Computed values

formula & case & functional & remark & result \\
\hline
interstitial O defect in the near-interface region of an amorphous SiO$_2$/monolayer MoS$_2$ stack & 7.8 Å into the amorphous SiO2 from interface 2, bonded to 1 O + 1 Si at charge 0, bonded to 2 Si at charge -2 & HSE06+D3(BJ) & one site in one model; this method missed its lab check & effective correlation energy U (charge -1) -0.42 eV \\
interstitial O in amorphous InGaZnO4 of low density (5.53 g/cm³) & at a site where it rests at charge 0 as a peroxide ion, with O bonded to Zn at 2.06 Å, Ga at 2.28 Å, In at 2.38 Å, and O bonded to Zn at 2.01 Å, In at 2.19 Å & HISS & a learned potential made the glass; not checked against measurements, and a related check on crystals missed; a single hole may be bound too weakly; one site in one model & effective correlation energy U 0.36 eV \\
a Si vacancy near the interface of Si2N2O on Si(001) & 3.5 Å into the Si from interface 2, at a site bonded to 4 Si & HISS & one site in one model; a nearby site is lower; a lower state of another sort isn't counted; includes a wider rearrangement of the stack; the carrier is trapped on other atoms nearby; its rebonding leaves an atom further out short of a bond; not converged with the cell's size; the same calculation in HSE06 missed its lab check & effective correlation energy U (charge 0) 0.19 eV \\
N on Si's site near the interface of SiO2 on Si(001) & 1.5 Å into the Si from interface 2, at a site bonded to 2 O + 2 Si & TASK & one site in one model; a nearby site is lower; a lower state of another sort isn't counted; includes a wider rearrangement of the stack; its rebonding leaves an atom further out short of a bond; the same calculation in HSE06 missed its lab check & effective correlation energy U (charge 0) 0.53 eV; effective correlation energy U (charge -1) 3.46 eV; effective correlation energy U (charge -2) -2.27 eV \\
Ni on Si's site near the interface of pseudomorphic Si0.75Ge0.25 on Si(001) & 1.9 Å into the Si from interface 1, at a site bonded to 4 Si & TASK & one site in one model & effective correlation energy U (charge +1) 0.14 eV; effective correlation energy U (charge 0) 0.48 eV; effective correlation energy U (charge -1) 0.42 eV \\
Al_Zr defect near the interface between amorphous ZrO$_2$ and the amorphous Al$_2$O$_3$ beneath it & 4.7 Å into the amorphous ZrO2 from interface 1, at a site bonded to 6 O & TASK & one site in one model; involves a charge at which the stack's own anions bond to each other; not converged with the cell's size; the same calculation in HSE06 missed its lab check & effective correlation energy U (charge 0) -0.31 eV \\
Ga vacancy near the SiO$_2$ interface on both polar faces of GaN & 0.6 Å into the GaN from interface 1, the Ga face, (0001), of GaN against SiO2, at a site bonded to 3 N + 1 O & TASK & one site in one model; a nearby site is lower; a lower state of another sort isn't counted; includes a wider rearrangement of the stack; the carrier is trapped on other atoms nearby; the same calculation in HSE06 missed its lab check & effective correlation energy U (charge 0) 0.01 eV; effective correlation energy U (charge -1) -1.12 eV \\
Si on Hf's site near the interface of monoclinic HfO2(001) on amorphous SiO2 & 0.4 Å into the monoclinic HfO2 from interface 2, at a site bonded to 7 O & HISS & one site in one model; includes a wider rearrangement of the stack; involves a charge at which the stack's own anions bond to each other; the same calculation in HSE06 missed its lab check & effective correlation energy U (charge +1) -0.64 eV \\
O interstitial at SiO$_2$/4H-SiC interfaces on the two polar faces & 0.7 Å into the amorphous SiO2 from interface 1, the Si face, (0001), of 4H-SiC against SiO2, bonded to 1 C + 1 Si at charge +2, bonded to 1 Si at charge -2 & HISS & one site in one model; the same calculation in HSE06 missed its lab check & effective correlation energy U (charge +1) -0.05 eV; effective correlation energy U (charge 0) 3.43 eV; effective correlation energy U (charge -1) -0.43 eV \\
threefold-coordinated N with a dangling bond (bonded to two Si and one Ga) near Si$_3$N$_4$/GaN interfaces on polar GaN faces & 1.3 Å into the amorphous Si3N4 from interface 1, the Ga face, (0001), of GaN against Si3N4 & HSE06 & one site in one model; the carrier is trapped on other atoms nearby; involves a charge at which the stack's own anions bond to each other; this method missed its lab check & effective correlation energy U (charge 0) 0.06 eV \\
N on O's site in amorphous In-Zn oxide (In:Zn = 5:1) & at an O site originally bonded to In at 2.05 Å, In at 2.09 Å, In at 2.09 Å & r²SCAN & a learned potential made the glass; not checked against measurements, and a related check on crystals missed; a single hole may be bound too weakly; one site in one model; may include the glass's own relaxation; in a larger cell the conduction band may take its electrons; includes a lasting rearrangement of the glass & effective correlation energy U -0.76 eV \\
interstitial Zn near the interface of a-SiO$_2$ on a-InGaZnO$_4$ (interface model 2) & 0.7 Å into the amorphous SiO2 from interface 1, bonded to 4 O at charge +2, bonded to 4 O at charge 0 & TASK & one site in one model; includes a wider rearrangement of the stack; the same calculation in HSE06 missed its lab check & effective correlation energy U (charge +1) -1.17 eV \\
interstitial oxygen near the interface between amorphous HfO$_2$ and the underlying amorphous In$_3$GaZn$_2$O$_8$ & 1.0 Å into the amorphous HfO2 from interface 1, bonded to 2 Hf + 1 O + 1 Zn at charge +2, bonded to 1 Hf + 1 In + 1 Zn at charge -2 & HISS & one site in one model; the same calculation in HSE06 missed its lab check & effective correlation energy U (charge 0) 1.00 eV; effective correlation energy U (charge -1) -0.91 eV \\
an As vacancy near the interface of Al2O3 on Ga-terminated GaAs(001) & 4.7 Å into the GaAs from interface 1, the upper cation-terminated (001) face of GaAs against Al2O3, at a site bonded to 4 Ga & r²SCAN & one site in one model; the defect moves or rebonds away from this site; the same calculation in HSE06 missed its lab check & effective correlation energy U (charge -1) 0.29 eV; effective correlation energy U (charge -2) -0.14 eV; effective correlation energy U (charge -3) 1.10 eV \\
near-interfacial V_Si center in a Si$_3$N$_4$-on-Si(001) stack & 2.5 Å into the Si from interface 1, at a site bonded to 4 Si & r²SCAN & one site in one model; includes a wider rearrangement of the stack; the carrier is trapped on other atoms nearby; its rebonding leaves an atom further out short of a bond; not converged with the cell's size; the same calculation in HSE06 missed its lab check & effective correlation energy U (charge +1) 0.80 eV; effective correlation energy U (charge 0) 0.19 eV; effective correlation energy U (charge -1) 0.40 eV \\
near-interfacial V_Ge center in a HfO$_2$-on-Ge(001) stack & 7.5 Å into the Ge from interface 1, the upper (001) face of Ge against HfO2, at a site bonded to 4 Ge & HSE06 & one site in one model; not converged with the cell's size; this method missed its lab check & effective correlation energy U (charge -2) 0.46 eV \\